First-principles data

Formula & Space group & Case & Functional & Remark & Result \\
\hline
Pd$_6$SnSb$_2$ & P$\bar{6}$2m & neutral Sb on the Pd site (SbPd) (12-fold site), supercell size: 27 atoms & r2SCAN & - & DOS near E$_F$ (about ±0.4 eV) 0.378 states/eV per atom \\
Pb$_5$SSe$_2$Te$_2$ & Immm & (0 0 1) slab, 11.0 Å slab & WC & - & ionization potential (IP) 4.08 eV \\
GaAlS$_2$Se & Cm & (0 1 0) slab, 7.5 Å slab & r2SCAN+rVV10 & - & ionization potential (IP) 6.28 eV \\
VWS3Te & P3m1 & - & optB86b-vdW & - & DOS near E$_F$ (about ±0.4 eV) 0.353 states/eV per atom; degree of spin polarisation around E$_F$ -21.87 %; maximum atom-resolved spin moment 0.681 Bohr magnetons \\
MgO8Cl2 & P21/c & N substituting for O (site 4 of 4), 1 in 32 & DD-PBE0 & - & computed energy gap between occupied and unoccupied states 5.742 eV; total spin magnetic moment of the cell 1 Bohr magnetons; maximum atom-resolved spin moment 0.544 Bohr magnetons \\
YAl$_2$InN$_4$ & P2/m & - & WC & - & volume 11.0 A^3/atom \\
boron monoselenide & - & 2D form & r2SCAN & - & ionization potential (IP) 5.87 eV \\
BaGdO$_3$ & R$\bar{3}$c & (10$\bar{1}$0) slab, 5.3 Å slab & PBEsol & - & total magnetic moment per atom 1.20 Bohr magnetons per atom \\
TaMnCo$_2$ & Fm$\bar{3}$m & neutral Ta vacancy (VTa), 32-atom supercell, referenced to the pure elements & PET-OMat-S (machine-learned potential) & - & formation energy 2.68 eV \\
TiSnTaS$_6$ & Cm & neutral interstitial Sn ($\mathrm{Sn_{i}}$), 27-atom supercell, referenced to the pure elements & HSE06+D3(BJ) & doubtful: it includes the strain energy of another functional's geometry & formation energy 0.72 eV \\
KSrCaBiO$_5$ & Imm2 & - & evGW@r2SCAN & - & computed bandgap 3.95 eV \\
Li$_2$MgI$_4$ & Cmmm & Br substituting for I (BrI) (5-fold site), sublattice concentration 1/16 & HISS & - & computed largest energy gap near the Fermi level 4.832 eV; computed energy gap between occupied and unoccupied states 4.832 eV \\
Cs$_2$Te$_3$ & Cmc2$_1$ & - & HSE06@PBE & - & computed bandgap 1.09 eV \\
Hf$_2$Mo$_3$Ge$_4$ & P2$_1$/c & - & HISS & - & computed bandgap 0.00 eV \\
Sc4Ni2GaGe4 & C2/m & (110) surface, 3.8 Å film & HSE06 & - & workfunction 3.67 eV \\
Ba$_3$ZnInGe$_2$ & C2/c & - & PBEsol & - & computed bandgap 0.00 eV \\